Computed values

Task: estimate the r2SCAN result for tetragonal La2CoAuC (space group P4/mmm) (remark: doubtful: the average over energy may be far from the value at the Fermi level itself, and can even change the other way).
Answer: DOS near E_F (about ±0.2 eV) 0.524 states/eV per atom

Q: What does r2SCAN give for LaNi5 (space group P6/mmm) (on the lattice of PuNi5)?
A: The DOS near E_F (about ±0.2 eV) is 0.666 states/eV per atom, the spin polarisation in the vicinity of the Fermi level is -55.76 % and the largest local magnetic moment (spin contribution) is 0.463 Bohr magnetons.

Task: estimate the HSE06 result for orthorhombic YPd (space group Cmcm) (constrained to the YCu lattice).
Answer: computed E_g 0.00 eV

Q: What does PBEsol+D3 give for triclinic Al7N3Sb2As2 (space group P1)?
A: The computed E_g is 0.62 eV.

Q: What does r2SCAN+SOC give for orthorhombic Pd2Pt6Ga (space group Imm2)?
A: The computed E_g is 0.00 eV.

Q: What does PBEsol give for trigonal HfZrVS6 (space group P3m1)?
A: The net magnetization is 0.11 μ_B/atom.

Q: What does r2SCAN give for tetragonal Sn2Si5C (space group I-4)?
A: The unit-cell edge length a is 5.483 Å, the unit-cell edge length c is 10.56 Å, the volumetric mass density is 4.077 g/cm^3, the average nearest-neighbor distance ⟨d_NN⟩ is 2.159 Å, the minimum distance from Si to its nearest neighbors is 1.944 Å and the longest Si bond length in the first coordination shell is 2.355 Å.

Task: estimate the rSCAN result for orthorhombic Sc5As4Te (space group Immm).
Answer: computed E_g 0.00 eV